First-principles data

Formula	Case	Functional	Remark	Result
cleavage of the Ge–Sn bond by HF in water for the GeH₃-SnH₃ cluster model of GeSn	direct mechanism with no adduct intermediate, 3 additional explicit waters, etchant concentration 1 mol/L	r2SCAN-D4/SMD//B3LYP-D4	this method missed its lab check	Gibbs free energy of the reactant complex relative to the separated reactants at 25 °C 29.8 kJ/mol; Gibbs energy of the first transition state relative to the separated reactants (Ge-F forms, Ge-Sn breaks and 2 H transfers, 25 °C) 132.8 kJ/mol; G_rel of the intermediate after bond scission and attachment of a new group to the center (25 °C, reference: separated reactants) 116.4 kJ/mol; relative Gibbs energy of TS2 (2 H transfers, 25 °C, separated reactants = 0) 132.5 kJ/mol; free energy of the product complex with respect to the isolated reactants at 25 °C 51.6 kJ/mol
aq. HO₂⁻ oxidation of Si(OH)₃-SiH₂OH (Si-Si bond, Si cluster model)	with 3 extra water molecules treated explicitly, 1 mol L⁻¹ etchant, oxidation via a multistep mechanism	LC-ωPBE-D3(BJ)/SMD//B3LYP-D4	this method missed its lab check	Gibbs free energy of the reactant complex relative to the separated reactants at 25 °C -10.3 kJ/mol; IM1 Gibbs energy minus the sum of the isolated reactant Gibbs energies (bond unbroken, T = 25 °C) -3.0 kJ/mol; Gibbs energy of the second transition state relative to the separated reactants (Si-O forms and Si-O breaks, 25 °C) 14.8 kJ/mol; Gibbs energy ΔG of the 2nd intermediate (addition complex) relative to the infinitely separated reactants at 25 °C 4.3 kJ/mol; Gibbs energy of the third transition state relative to the separated reactants (Si-O forms, Si-Si breaks, O-O breaks and H transfer, 25 °C) 37.0 kJ/mol; free energy of the product complex with respect to the isolated reactants at 25 °C -588.1 kJ/mol
Ge–Si bond oxidation in GeH₂(SiH₃)-SiH₃ (SiGe model cluster) by aqueous ClO⁻	3 additional explicit water molecules, 1 M etchant, single-step oxidation	PBE0-D3(BJ)/SMD//B3LYP-D4	this method missed its lab check	Gibbs free energy of the reactant complex relative to the separated reactants at 25 °C 32.9 kJ/mol; Gibbs energy of the transition state relative to the separated reactants (Ge-O forms, Si-O forms, Ge-Si breaks and O-Cl breaks, 25 °C) 50.1 kJ/mol; free energy of the product complex with respect to the isolated reactants at 25 °C -355.0 kJ/mol
breaking of the Si-O bond in a cluster model of SiO₂, Si(OH)₃-OSi(OH)F₂, on reaction with HF₂⁻ in the aqueous phase	1 M etchant, 3 more waters treated explicitly, associative channel	ωB97M-V/C-PCM//B3LYP-D4	this method missed its lab check	Gibbs free energy of the reactant complex relative to the separated reactants at 25 °C 0.1 kJ/mol; ΔG of TS1 for Si-F bond formation at 25 °C with respect to the separate reactants 18.7 kJ/mol; G(adduct intermediate) − G(separated reactants) at 25 °C 6.6 kJ/mol; G(TS2) − G(separated reactants) for Si–O bond breaking with H transfer at 25 °C 30.4 kJ/mol; free energy of the product complex with respect to the isolated reactants at 25 °C -13.3 kJ/mol